When beta-Si3N4 (under biaxial strain of -1.5% in the (10-10) plane) is calculated with PBEsol, the calculated bandgap energy is 4.39 eV. Measurements on unstrained Si3N4 (amorphous) find a band gap of 5.0 eV (stoichiometric).
When Bi3Sb5 [R3m] is calculated with PBE, the cell volume per atom is 33.8 A^3/atom.
We ran PBEsol on a two-dimensional crystal of ordered InTe0.5Se0.5 and found that its CBM effective mass is 0.17 m₀.
When InGaAlSb3 [P1, #1] (Cm atomic arrangement with 71% mixed pairs) is calculated with PBE+D3(BJ), the calculated bandgap energy is 0.28 eV.
When a two-dimensional crystal of TaTe2 is calculated with revPBE, the lowest zone-center optical phonon frequency (negative if imaginary) is 103.5 cm^-1.
When SnSi2Ge3 [Cm, #8] is calculated with PBEsol, the cell volume per atom is 23.7 A^3/atom.
When ordered Mg0.5Zn0.5O [P3m1, #156] is calculated with LDA, the CBM effective mass is 0.25 m₀.
We ran AM05 on LaYN2 [P4/mmm] (remark: doubtful: differences from other cells or methods may come from unequal k-meshes, smearings or other settings; without LO-TO splitting) and found that its highest phonon wavenumber at q = 0 (without LO–TO splitting) is 379 cm^-1.
When ordered Sn0.5Si0.5C [P-6m2, #187] is calculated with rev-vdW-DF2, the B_0 is 74 GPa.
We ran PBEsol on rock-salt CsF [Fm-3m] (+4.5% biaxial strain in the (001) plane) and found that its lowest zone-center optical phonon frequency (negative if imaginary) is 59.50 cm^-1, its relative permittivity ε_r (electronic contribution, averaged over directions) is 2.329, its n_∞ (orientational average) is 1.526 and its birefringence n_∥ − n_⊥ relative to the optic axis is 0.020. When unstrained CsF (Fm-3m) is measured, the electronic permittivity is 2.17 (low temperature) and the refractive index is 1.478 (291 K).
When Ge2As2S2Te3 [Cm, #8] is calculated with PET-OMat-S (machine-learned potential), the E_f is -0.04 eV per atom.
When ordered Hf0.6Zr0.4N [R-3m, #166] is calculated with PET-MAD-S 1.6 (machine-learned potential) (remark: without LO-TO splitting), the highest phonon wavenumber at q = 0 (without LO–TO splitting) is 511 cm^-1.
When CrTaN2 [Cm, #8] is calculated with PBEsol (remark: not the ground state), the cell volume per atom is 10.9 A^3/atom.
We ran PET-OMat-S (machine-learned potential) on Ir2PtNiSi4 [Pm, #6] (under biaxial strain of -1% in the (001) plane) and found that its cell volume per atom is 14.1 A^3/atom.
When ordered GaTe0.5Se0.5 [P-3m1, #164] is calculated with PBEsol+D3(BJ), the cell volume per atom is 26.1 A^3/atom.
When delafossite CuTaN2 [R-3m] is calculated with mBJ, the CBM effective mass is 0.35 m₀.